Simulation summary

r²SCAN predicts that Co3ZnC [Pm-3m] has a heat of formation of 0.11 eV per atom.

r2SCAN+rVV10 gives P4S10 [P-1] a heat of formation of -0.21 eV per atom. Measurements on it find a formation enthalpy of -309.2 kJ/mol (298 K).

r²SCAN predicts that Pr2Ni3Ge5 [Ibam] has a heat of formation of -0.67 eV per atom.

r²SCAN gives brownmillerite Sr2In2O5 a heat of formation of -2.37 eV per atom.

r2SCAN+rVV10 gives GeI2Cl2 [C2/c] a heat of formation of -0.71 eV per atom.

r²SCAN predicts that Pt2CuAl [P4/mmm] has a heat of formation of -0.75 eV per atom.

HSEsol gives zinc-blende CdTe a heat of formation of -0.54 eV per atom. As measured, it has a formation enthalpy of -92.5 kJ/mol (single crystal, 298 K).

r²SCAN gives Cd4Se3S [Pmn21] a heat of formation of -0.77 eV per atom.

r²SCAN gives Na5ReO6 [C2/m] a heat of formation of -1.91 eV per atom.

r²SCAN gives CaAuP [P63/mmc] a heat of formation of -1.01 eV per atom.

r²SCAN gives MnCo2Al4 [I4/mmm] a heat of formation of -0.41 eV per atom.

r²SCAN predicts that Hf2ZrO [Cc] has a heat of formation of -1.48 eV per atom.